Simulation summary

DFT-PBEsol predicts that NpFe2Ge2 (I4/mmm) (remark: doubtful) has an average volume per atom of 15.3 Å3/atom.

hybrid DFT (HSE06) gives orthorhombic Ba2CdBi2 (Cmc2_1) an average volume per atom of 40.2 Å3/atom.

DFT-PBEsol gives monoclinic Ni3Ge4 (C2/m) an average volume per atom of 14.2 Å3/atom.

rVV10 gives orthorhombic ZrSSe (Cmc2_1) an average volume per atom of 24.8 Å3/atom.

DFT (r2SCAN) predicts that Sc2Fe3Cu (P63/mmc) has an average volume per atom of 14.7 Å3/atom.

DFT (r2SCAN) predicts that rhombohedral BeHgS2 (R3m) has an average volume per atom of 19.6 Å3/atom.

DFT-PBEsol predicts that orthorhombic HgZnS2 (Pmc2_1) has an average volume per atom of 22.0 Å3/atom.

DFT (r2SCAN) gives tetragonal FeRh2Sn (I4/mmm) an average volume per atom of 14.9 Å3/atom.

PET-OMat-S (machine-learned potential) predicts that Zr2Ti3N5 (Immm) has an average volume per atom of 10.7 Å3/atom.

DFT-PBEsol predicts that rhombohedral Zr3N2 (R-3c) has an average volume per atom of 14.1 Å3/atom.

PET-MAD-S 1.6 (machine-learned potential) gives tetragonal Ti3Nb2 (I4/mmm) an average volume per atom of 17.5 Å3/atom.

DFT (r2SCAN) gives cubic PtCo3Al4 (Im-3m) an average volume per atom of 12.3 Å3/atom.

r²SCAN+rVV10 predicts that monoclinic BaSrCrO4 (P2_1/m) has an average volume per atom of 16.6 Å3/atom.

DFT-PBEsol predicts that monoclinic Tl4ZnHgSn2S8 (P2) has an average volume per atom of 26.3 Å3/atom.

DFT-PBEsol predicts that hexagonal Hf2Mn3Ge (P6_3/mmc) has an average volume per atom of 14.0 Å3/atom.

DFT-PBEsol predicts that post-perovskite CaRhO3 has an average volume per atom of 11.0 Å3/atom.